DFT results

Task: estimate the r²SCAN result for an O atom (bonded to 1 Ga and 2 Zn; 3.61 Å from the defect) at interstitial H (charge -1; as a hydroxyl; nearest metals Zn at 2.5 Å, In at 2.6 Å, Zn at 2.6 Å, In at 3.0 Å and Zn at 3.0 Å) in reduced-density amorphous InGaZnO4 (ρ = 4.75 g cm⁻³) (remark: such values missed their lab check; a learned potential made the glass; it may ionize in a larger cell; metals trap two of the electrons, and in HSE06 such forms are almost never as stable as charge +1).
Answer: ¹⁷O quadrupole coupling C_Q (eQV_zz/h) 4.62 MHz and η (EFG) 0.71